Computed values

Be2SSe (I-42d), Sb_S defect, sublattice concentration 1/8 / r2SCAN+rVV10 (remark: doubtful) / net spin moment of the cell: 0.333 μB / largest spin moment on one atom: 0.094 μB
MnTe2 (Cmcm), neutral Te vacancy, 24-atom cell / HSE03 / net spin moment of the cell: 0.018 μB / largest spin moment on one atom: 4.149 μB
Mg3BN3 (magnesium boronitride) (P4/mmm), Hg_B defect, sublattice concentration 1/8 / AM05 (remark: doubtful) / net spin moment of the cell: 0.000 μB / largest spin moment on one atom: 0.000 μB
rock-salt cadmium(II) sulfide (Fm-3m), Fe_Cd defect, sublattice concentration 1/27 / r2SCAN (remark: doubtful: the moment doesn't fit the electron count, so bands are partly filled on this k-mesh) / net spin moment of the cell: 4.75 μB / largest spin moment on one atom: 3.853 μB
rutile SnO2 (P42/mnm), Co substituting for Sn, 1 in 8 / mBEEF / net spin moment of the cell: 1 μB / largest spin moment on one atom: 0.739 μB
SnGa2O4 (Ama2), N_O defect (site 1 of 3), sublattice concentration 1/24 / PBEsol / net spin moment of the cell: 1 μB / largest spin moment on one atom: 0.285 μB
cuprite dicopper oxide, P_Cu defect, sublattice concentration 1/32 / PBEsol+SOC (remark: doubtful: the moment doesn't fit the electron count, so bands are partly filled on this k-mesh) / net spin moment of the cell: 1.404 μB / largest spin moment on one atom: 0.262 μB / largest orbital moment on one atom, in size: 0.013 μB
M-type gadolinium orthotantalate, Ti_Gd defect, sublattice concentration 1/4 / r2SCAN / net spin moment of the cell: 22 μB / largest spin moment on one atom: 6.750 μB
Sc2GaAl5N8 (Cm), neutral V_Al defect (site 4 of 4), 64 atoms per supercell / r2SCAN / net spin moment of the cell: 3 μB / largest spin moment on one atom: 0.625 μB
NiTcBr6 (P-31m), neutral Br interstitial, 24-atom cell / r2SCAN+rVV10 / net spin moment of the cell: 1.966 μB
chalcopyrite silver aluminum diselenide (I-42d), vanadium substituting for Ag, doped with 10% vanadium / BLYP / net spin moment of the cell: 3.926 μB / largest spin moment on one atom: 3.370 μB
Ga4PAs3 (P3m1), neutral P_Ga defect (site 6 of 8), 48 atoms per supercell / BEEF-vdW (remark: doubtful) / net spin moment of the cell: 0.124 μB / largest spin moment on one atom: 0.022 μB
CsLaSTe (R3m), neutral V_Cs defect, 28 atoms per supercell / r2SCAN (remark: doubtful: the moment doesn't fit the electron count, so bands are partly filled on this k-mesh) / net spin moment of the cell: 0.554 μB / largest spin moment on one atom: 0.072 μB
cubic perovskite strontium metasilicate, neutral F_i defect, 40 atoms per supercell / PBEsol / net spin moment of the cell: 1 μB / largest spin moment on one atom: 0.426 μB
Mg2MnI6, neutral V_Mg defect in a sheet, 36 atoms per supercell / r2SCAN / net spin moment of the cell: 18 μB / largest spin moment on one atom: 4.617 μB
Cd2GeSe4 (I-4), As substituting for Se, 1 in 20 / r2SCAN+D3(BJ) / net spin moment of the cell: 1 μB / largest spin moment on one atom: 0.406 μB
MgZn2SSe2 (Cm), As_Se defect (site 3 of 4), sublattice concentration 1/8 / PBEsol (remark: doubtful: it relaxed to a cell whose proportions differ from the given one's by over 8%) / net spin moment of the cell: 0.556 μB / largest spin moment on one atom: 0.148 μB
HgGeF6 (R-3), Ag substituting for Hg, 1 in 4 / r2SCAN / net spin moment of the cell: 1 μB / largest spin moment on one atom: 0.636 μB
Ba3W2O9 (R-3c), Cs_Ba defect, sublattice concentration 1/6 / SOGGA / net spin moment of the cell: 0.998 μB / largest spin moment on one atom: 0.528 μB
HMnCl3 (P-1), neutral Cl vacancy (site 2 of 3), 30-atom cell / LDA (remark: not the ground state) / net spin moment of the cell: 29 μB / largest spin moment on one atom: 4.339 μB
PbSnS3 (Pnma), Bi substituting for Sn, 1 in 8 / optPBE-vdW (remark: doubtful) / net spin moment of the cell: 0.380 μB / largest spin moment on one atom: 0.034 μB
InSiTe3 (P-31m), W_Te defect, sublattice concentration 1/18 / B1WC (remark: doubtful) / net spin moment of the cell: 2 μB / largest spin moment on one atom: 1.137 μB
ZnMoO4 (zinc molybdenum oxide) (P2/c), Rh_Mo defect, sublattice concentration 1/4 / r2SCAN / net spin moment of the cell: 3 μB / largest spin moment on one atom: 1.273 μB
baddeleyite-type TaNO, Cu_Ta defect, sublattice concentration 1/8 / r2SCAN / net spin moment of the cell: 2 μB / largest spin moment on one atom: 0.601 μB